Simulation summary

With binary-encounter-Bethe (BEB) theory on G0W0 levels//ωB97X-D3(BJ), we obtain for gaseous SnCl2(NCMe) (name: (acetonitrile)dichlorotin) (remark: not checked against measurements) a total ionization cross section at an incident electron energy of 10 eV of 0.0751 Å², a total ionization cross section at an incident electron energy of 12 eV of 0.847 Å², a total ionization cross section at an incident electron energy of 15 eV of 3.28 Å², a total ionization cross section at an incident electron energy of 20 eV of 7.49 Å², a total ionization cross section at an incident electron energy of 30 eV of 13.1 Å² and a total ionization cross section at an incident electron energy of 50 eV of 17.2 Å². With binary-encounter-Bethe (BEB) theory on G0W0 levels//ωB97X-D3(BJ), we obtain for gaseous Si2H5(NiPr2) (name: (diisopropylamino)disilane) (remark: not checked against measurements) a total ionization cross section at an incident electron energy of 10 eV of 0.352 Å², a total ionization cross section at an incident electron energy of 12 eV of 0.988 Å², a total ionization cross section at an incident electron energy of 15 eV of 4.14 Å², a total ionization cross section at an incident electron energy of 20 eV of 11.0 Å², a total ionization cross section at an incident electron energy of 30 eV of 20.6 Å² and a total ionization cross section at an incident electron energy of 50 eV of 27.7 Å². Calculations on gaseous CoCl2(py) (name: dichloro(pyridine)cobalt) with binary-encounter-Bethe (BEB) theory on Hartree-Fock orbitals with an ωB97M-V threshold (remark: not checked against measurements; its ionization threshold is unsure) yield a total ionization cross section at an incident electron energy of 10 eV of 0.0141 Å² and a total ionization cross section at an incident electron energy of 12 eV of 0.455 Å². With binary-encounter-Bethe (BEB) theory on G0W0 levels//ωB97X-D3(BJ), we obtain for gaseous ZnMe(dmp) (name: (3-dimethylaminopropyl)(methyl)zinc) (remark: not checked against measurements) a total ionization cross section at an incident electron energy of 10 eV of 0.431 Å², a total ionization cross section at an incident electron energy of 12 eV of 1.19 Å², a total ionization cross section at an incident electron energy of 15 eV of 3.47 Å², a total ionization cross section at an incident electron energy of 20 eV of 8.22 Å², a total ionization cross section at an incident electron energy of 30 eV of 15.4 Å² and a total ionization cross section at an incident electron energy of 50 eV of 21.5 Å². With binary-encounter-Bethe (BEB) theory on G0W0 levels//ωB97X-D3(BJ), we obtain for gaseous Al(NCO)2 (name: bis(isocyanato)aluminium) (remark: not checked against measurements) a total ionization cross section at an incident electron energy of 10 eV of 0.0959 Å², a total ionization cross section at an incident electron energy of 12 eV of 0.385 Å², a total ionization cross section at an incident electron energy of 15 eV of 1.47 Å², a total ionization cross section at an incident electron energy of 20 eV of 3.71 Å², a total ionization cross section at an incident electron energy of 30 eV of 7.39 Å² and a total ionization cross section at an incident electron energy of 50 eV of 10.8 Å².